## intermetallic Ru<sub>2</sub>Al<sub>3</sub> (I4/mmm), isolated [100] nanowire with a diameter of 0.47 nm, made, periodic Al<sub>2</sub>Ru<sub>2</sub> cell of 4 atoms, current parallel to the wire, at 300 K
PBEsol on rescaled r2SCAN geometries results
remark: not checked against measurements; functionals differ widely on its moments
conductance in the ballistic limit: 3.49 G₀
specific ballistic conductance G<sub>b</sub>/A: 1.54 ×10¹⁵ S/m²
ballistic G/A as a fraction of the bulk value: 3.13
conductivity relative to bulk at the same constant relaxation time: 2.95
majority-spin fraction of the ballistic conductance: 43 %

## TaSi2 (P6222), free-standing 0.59 nm diameter [2-1-10] nanowire, 9 atoms per repeat, as Ta3Si6, 300 K, current along the wire
PBEsol + non-self-consistent spin-orbit coupling on rescaled r2SCAN geometries results
remark: not checked against measurements; partly reconstructed from the ideal cut; very sensitive to the Fermi level
conductance in the ballistic limit: 1.03 G₀
specific ballistic conductance G<sub>b</sub>/A: 0.296 ×10¹⁵ S/m²
ballistic G/A as a fraction of the bulk value: 0.795
conductivity relative to bulk at the same constant relaxation time: 1.01

## intermetallic Pd<sub>2</sub>Al<sub>3</sub> (P-3m1), isolated [2-1-10] nanowire with a diameter of 1.2 nm, made, periodic Al<sub>18</sub>Pd<sub>12</sub> cell of 30 atoms, current parallel to the wire, at 300 K
PBEsol + non-self-consistent spin-orbit coupling on rescaled r2SCAN geometries results
remark: not checked against measurements
ballistic conductance at E − E<sub>F</sub> = -0.2 eV: 7.55 G₀
ballistic conductance at E − E<sub>F</sub> = -0.1 eV: 6.69 G₀
ballistic conductance at E − E<sub>F</sub> = +0.1 eV: 7.59 G₀
ballistic conductance at E − E<sub>F</sub> = +0.2 eV: 7.28 G₀

## Nb3Al (Pm-3n), free-standing 0.77 nm diameter [111] nanowire, 24 atoms per repeat, as Al6Nb18, 300 K, current along the wire
PBEsol + non-self-consistent spin-orbit coupling on rescaled r2SCAN geometries results
remark: not checked against measurements; functionals differ widely on its moments; very sensitive to the Fermi level
conductance in the ballistic limit: 5.01 G₀
specific ballistic conductance G<sub>b</sub>/A: 0.841 ×10¹⁵ S/m²
ballistic G/A as a fraction of the bulk value: 0.889
conductivity relative to bulk at the same constant relaxation time: 0.839

## zirconium nitride (ZrN) (Fm-3m), isolated [110] nanowire with a diameter of 1.07 nm, made, periodic Zr<sub>12</sub>N<sub>12</sub> cell of 24 atoms, current parallel to the wire, at 300 K
RPBE on rescaled r2SCAN geometries results
remark: not checked against measurements
ballistic conductance at E − E<sub>F</sub> = -0.2 eV: 5.01 G₀
ballistic conductance at E − E<sub>F</sub> = -0.1 eV: 4.99 G₀
ballistic conductance at E − E<sub>F</sub> = +0.1 eV: 5.27 G₀
ballistic conductance at E − E<sub>F</sub> = +0.2 eV: 5.00 G₀

## tantalum nitride (TaN) (Fm-3m), isolated [110] nanowire with a diameter of 0.42 nm, made, periodic Ta<sub>2</sub>N<sub>2</sub> cell of 4 atoms, current parallel to the wire, at 300 K
RPBE on rescaled r2SCAN geometries results
remark: not checked against measurements; another spin state competes
ballistic conductance at E − E<sub>F</sub> = -0.2 eV: 2.22 G₀
ballistic conductance at E − E<sub>F</sub> = -0.1 eV: 1.68 G₀
ballistic conductance at E − E<sub>F</sub> = +0.1 eV: 2.84 G₀
ballistic conductance at E − E<sub>F</sub> = +0.2 eV: 3.22 G₀

## osmium silicide (OsSi) (Pm-3m), isolated [110] nanowire with a diameter of 0.56 nm, made, periodic Os<sub>4</sub>Si<sub>4</sub> cell of 8 atoms, current parallel to the wire, at 300 K
r2SCAN meta-GGA results
remark: not checked against measurements; magnetic here, unlike the bulk, perhaps spuriously
conductance in the ballistic limit: 2.24 G₀
specific ballistic conductance G<sub>b</sub>/A: 0.711 ×10¹⁵ S/m²
ballistic G/A as a fraction of the bulk value: 1.56
conductivity relative to bulk at the same constant relaxation time: 0.674
majority-spin fraction of the ballistic conductance: 45 %

## RuAl (Pm-3m), free-standing 1.83 nm diameter [110] nanowire, 84 atoms per repeat, as Al42Ru42, 300 K, current along the wire
r2SCAN meta-GGA results
remark: not checked against measurements; magnetic here, unlike the bulk, perhaps spuriously; functionals differ widely on its moments; the k-mesh may miscount a channel
ballistic conductance at E − E<sub>F</sub> = -0.2 eV: 17.8 G₀
ballistic conductance at E − E<sub>F</sub> = -0.1 eV: 18.5 G₀
ballistic conductance at E − E<sub>F</sub> = +0.1 eV: 15.9 G₀
ballistic conductance at E − E<sub>F</sub> = +0.2 eV: 15.7 G₀

## Ni2Al3 (P-3m1), free-standing 1.06 nm diameter [0001] nanowire, 32 atoms per repeat, as Al19Ni13, 300 K, current along the wire
RPBE on rescaled r2SCAN geometries results
remark: not checked against measurements
ballistic conductance at E − E<sub>F</sub> = -0.2 eV: 7.98 G₀
ballistic conductance at E − E<sub>F</sub> = -0.1 eV: 6.94 G₀
ballistic conductance at E − E<sub>F</sub> = +0.1 eV: 7.83 G₀
ballistic conductance at E − E<sub>F</sub> = +0.2 eV: 5.77 G₀

## Mo (Im-3m), isolated [100] nanowire with a diameter of 1.95 nm, made, temperature 300 K, axial current flow, 60 atoms in the 1D unit cell
RPBE on rescaled r2SCAN geometries results
remark: not checked against measurements
conductance in the ballistic limit: 30.5 G₀
specific ballistic conductance G<sub>b</sub>/A: 0.783 ×10¹⁵ S/m²
ballistic G/A as a fraction of the bulk value: 0.628
conductivity relative to bulk at the same constant relaxation time: 0.362

## Mo2N (I41/amd), free-standing 0.48 nm diameter [110] nanowire, 9 atoms per repeat, as Mo6N3, 300 K, current along the wire
RPBE on rescaled r2SCAN geometries results
remark: not checked against measurements; partly reconstructed from the ideal cut; functionals differ widely on its moments
ballistic conductance at E − E<sub>F</sub> = -0.2 eV: 1.62 G₀
ballistic conductance at E − E<sub>F</sub> = -0.1 eV: 1.30 G₀
ballistic conductance at E − E<sub>F</sub> = +0.1 eV: 0.754 G₀
ballistic conductance at E − E<sub>F</sub> = +0.2 eV: 0.194 G₀

## hafnium silicide (HfSi<sub>2</sub>) (Cmcm), isolated [001] nanowire with a diameter of 1.3 nm, made, periodic Hf<sub>10</sub>Si<sub>20</sub> cell of 30 atoms, current parallel to the wire, at 300 K
PBEsol + non-self-consistent spin-orbit coupling on rescaled r2SCAN geometries results
remark: not checked against measurements
ballistic conductance at E − E<sub>F</sub> = -0.2 eV: 4.58 G₀
ballistic conductance at E − E<sub>F</sub> = -0.1 eV: 4.15 G₀
ballistic conductance at E − E<sub>F</sub> = +0.1 eV: 6.26 G₀
ballistic conductance at E − E<sub>F</sub> = +0.2 eV: 7.15 G₀

## intermetallic Cu<sub>3</sub>Al (Pmmn), isolated [100] nanowire with a diameter of 0.94 nm, made, transport along the wire at 300 K, repeat unit Al<sub>6</sub>Cu<sub>18</sub> (24 atoms), axes chosen so that a is shorter than b
r2SCAN meta-GGA results
remark: not checked against measurements
conductance in the ballistic limit: 8.27 G₀
specific ballistic conductance G<sub>b</sub>/A: 0.929 ×10¹⁵ S/m²
ballistic G/A as a fraction of the bulk value: 0.884
conductivity relative to bulk at the same constant relaxation time: 0.808

## OsAl (Pm-3m), free-standing 0.45 nm diameter [110] nanowire, 5 atoms per repeat, as Al3Os2, 300 K, current along the wire
r2SCAN meta-GGA results
remark: not checked against measurements; partly reconstructed from the ideal cut; magnetic here, unlike the bulk, perhaps spuriously
ballistic conductance at E − E<sub>F</sub> = -0.2 eV: 1.98 G₀
ballistic conductance at E − E<sub>F</sub> = -0.1 eV: 1.06 G₀
ballistic conductance at E − E<sub>F</sub> = +0.1 eV: 1.10 G₀
ballistic conductance at E − E<sub>F</sub> = +0.2 eV: 2.10 G₀

## Au (Fm-3m), free-standing 2.3 nm diameter [110] nanowire, 69 atoms per repeat, 300 K, current along the wire
RPBE on rescaled r2SCAN geometries results
remark: not checked against measurements
conductance in the ballistic limit: 48.7 G₀
specific ballistic conductance G<sub>b</sub>/A: 0.877 ×10¹⁵ S/m²
ballistic G/A as a fraction of the bulk value: 1.01
conductivity relative to bulk at the same constant relaxation time: 0.873

## Al3Ir (P63/mmc), free-standing 0.82 nm diameter [0001] nanowire, 27 atoms per repeat, as Al20Ir7, 300 K, current along the wire
PBEsol on rescaled r2SCAN geometries results
remark: not checked against measurements; partly reconstructed from the ideal cut
ballistic conductance at E − E<sub>F</sub> = -0.2 eV: 1.45 G₀
ballistic conductance at E − E<sub>F</sub> = -0.1 eV: 2.51 G₀
ballistic conductance at E − E<sub>F</sub> = +0.1 eV: 2.77 G₀
ballistic conductance at E − E<sub>F</sub> = +0.2 eV: 3.04 G₀

## intermetallic PtAl (P2<sub>1</sub>3), isolated [111] nanowire with a diameter of 1.18 nm, made, periodic Al<sub>32</sub>Pt<sub>32</sub> cell of 64 atoms, current parallel to the wire, at 300 K
RPBE on rescaled r2SCAN geometries results
remark: not checked against measurements
ballistic conductance at E − E<sub>F</sub> = -0.1 eV: 3.39 G₀

## intermetallic AuAl<sub>2</sub> (Fm-3m), isolated [110] nanowire with a diameter of 0.77 nm, made, periodic Al<sub>7</sub>Au<sub>4</sub> cell of 11 atoms, current parallel to the wire, at 300 K
PBEsol + non-self-consistent spin-orbit coupling on rescaled r2SCAN geometries results
remark: not checked against measurements
ballistic conductance at E − E<sub>F</sub> = -0.2 eV: 4.12 G₀
ballistic conductance at E − E<sub>F</sub> = -0.1 eV: 3.17 G₀
ballistic conductance at E − E<sub>F</sub> = +0.1 eV: 4.78 G₀
ballistic conductance at E − E<sub>F</sub> = +0.2 eV: 5.85 G₀

## intermetallic Al<sub>3</sub>Ti (I4/mmm), isolated [110] nanowire with a diameter of 0.94 nm, made, D0₂₂ structure, 24 atoms per repeat, Al<sub>18</sub>Ti<sub>6</sub>, 300 K, current along the wire axis
PBEsol on rescaled r2SCAN geometries results
remark: not checked against measurements
conductance in the ballistic limit: 3.59 G₀
specific ballistic conductance G<sub>b</sub>/A: 0.402 ×10¹⁵ S/m²
ballistic G/A as a fraction of the bulk value: 0.821
conductivity relative to bulk at the same constant relaxation time: 0.403
majority-spin fraction of the ballistic conductance: 47 %

## PdSi (Pnma), free-standing 0.93 nm diameter [001] nanowire, 28 atoms per repeat, as Pd14Si14, 300 K, current along the wire
r2SCAN meta-GGA results
remark: not checked against measurements; partly reconstructed from the ideal cut
ballistic conductance at E − E<sub>F</sub> = -0.2 eV: 1.88 G₀
ballistic conductance at E − E<sub>F</sub> = -0.1 eV: 1.99 G₀
ballistic conductance at E − E<sub>F</sub> = +0.1 eV: 1.92 G₀
ballistic conductance at E − E<sub>F</sub> = +0.2 eV: 2.70 G₀

## ScAl (Pm-3m), free-standing 1 nm diameter [111] nanowire, 24 atoms per repeat, as Al12Sc12, 300 K, current along the wire
PBEsol on rescaled r2SCAN geometries results
remark: not checked against measurements; partly reconstructed from the ideal cut
ballistic conductance at E − E<sub>F</sub> = -0.2 eV: 1.69 G₀
ballistic conductance at E − E<sub>F</sub> = -0.1 eV: 1.75 G₀
ballistic conductance at E − E<sub>F</sub> = +0.1 eV: 1.55 G₀
ballistic conductance at E − E<sub>F</sub> = +0.2 eV: 1.39 G₀

## tantalum silicide (Ta<sub>2</sub>Si) (I4/mcm), isolated [100] nanowire with a diameter of 0.45 nm, made, periodic Ta<sub>4</sub>Si<sub>2</sub> cell of 6 atoms, current parallel to the wire, at 300 K
RPBE on rescaled r2SCAN geometries results
remark: not checked against measurements
conductance in the ballistic limit: 2.49 G₀
specific ballistic conductance G<sub>b</sub>/A: 1.21 ×10¹⁵ S/m²
ballistic G/A as a fraction of the bulk value: 3.03
conductivity relative to bulk at the same constant relaxation time: 3.75

## TaC (Fm-3m), free-standing 1.01 nm diameter [100] nanowire, 32 atoms per repeat, as Ta16C16, 300 K, current along the wire
PBEsol + non-self-consistent spin-orbit coupling on rescaled r2SCAN geometries results
remark: not checked against measurements
ballistic conductance at E − E<sub>F</sub> = -0.2 eV: 7.66 G₀
ballistic conductance at E − E<sub>F</sub> = -0.1 eV: 8.33 G₀
ballistic conductance at E − E<sub>F</sub> = +0.1 eV: 9.99 G₀
ballistic conductance at E − E<sub>F</sub> = +0.2 eV: 9.74 G₀

## intermetallic Al<sub>3</sub>Zr (I4/mmm), isolated [110] nanowire with a diameter of 0.56 nm, made, D023, Al<sub>6</sub>Zr<sub>2</sub> per 8-atom repeat, 300 K, conduction along the wire
RPBE on rescaled r2SCAN geometries results
remark: not checked against measurements; partly reconstructed from the ideal cut
conductance in the ballistic limit: 2.21 G₀
specific ballistic conductance G<sub>b</sub>/A: 0.689 ×10¹⁵ S/m²
ballistic G/A as a fraction of the bulk value: 1.63
conductivity relative to bulk at the same constant relaxation time: 1.97
majority-spin fraction of the ballistic conductance: 68 %